Computed values

| formula | case | theory | remark | result |
|---|---|---|---|---|
| reaction Ti(N(CH3)2)2* → Ti(N(CH3)2)* + N(CH3)2* on Si/Ti-terminated Ti5Si3(0001) | - | r2SCAN+rVV10//rev-vdW-DF2 | this method puts whole depositions too far uphill; run without spin, with rev-vdW-DF2's change with spin added; the program warned about an electronic state | reaction energy with each species adsorbed separately -0.06 eV |
| the gas-phase reaction ZrCp(NMe2)3 + HF → ZrF(NMe2)3 + CpH | - | transition-state theory on r2SCAN-D4//PBE0-D3(BJ) | not checked against measurements; the barrier from the reactants' complex may be much higher | log10 of the effective first-order rate constant in s⁻¹ for 100 Pa of coreactant at 200 °C 1.4; log10 of the effective first-order rate constant in s⁻¹ for 100 Pa of coreactant at 300 °C 1.6; log10 of the effective first-order rate constant in s⁻¹ for 100 Pa of coreactant at 400 °C 1.8 |
| ZB gallium(III) arsenide | Li interstitial, in the q = +1 charge state | PBEsol | - | diagonal element of the isotropic on-site force-constant matrix of Li 3.1 eV/Å² |
| amorphous In-Zn-O with In:Zn = 1:2 | O atom (bonded to 1 In and 3 Zn at 1.91 to 2.09 Å), defect-free, melt-quenched sample 2 | LAK on r2SCAN geometries | such values missed their lab check; a learned potential made the glass | ¹⁷O C_Q 2.32 MHz |
| gas-phase dissociative electron attachment e⁻ + CoEt(CO)3 → CoEt(CO)2⁻ (rearranged) + CO | - | PBE0-D3(BJ)//ωB97X-D3(BJ) | not checked against measurements; the double hybrid and the other functionals disagree | thermodynamic energy threshold E_thr at 0 K 0.13 eV |
| (100)-oriented TiO2/ZrO2 superlattice in the rutile structure | alternating blocks of 3 and 1 cation layers, unstressed cell, SG P2 | r2SCAN+rVV10 | not checked against measurements | Zr-site ECoN 6; maximum Zr displacement from the ideal position 0.01 Å; maximum O displacement from the ideal position 0.11 Å |
| α-cristobalite SiO2(101) with 4.9 single silanols per nm² | ordered monolayer of the silanetriol C2H8O3Si (O-H* + R-Si(OH)3 → O-Si(OH)2R* + H2O, R = ethyl), 4.9 molecules per nm², 2 per cell | BEEF-vdW on rev-vdW-DF2 geometries | not checked against measurements; the silanes aren't cross-linked | average reaction energy per adsorbate (uncoated surface and gas as reference, negative = favourable) -0.56 eV |
| a 5-layer stack of WSe2 in AbA BcB CaC AbA BcB stacking | sites lettered from the bottom, anions in capitals | rev-vdW-DF2 | not checked against measurements | a (fixed at the monolayer value) 3.299 Å; binding energy per pair of adjacent layers 22.48 meV/Å^2; electrostatic potential offset between vacuum plateaus (top minus bottom) -213.1 mV; 2D sheet polarization normal to the plane (positive toward the top) -1.887 pC/m |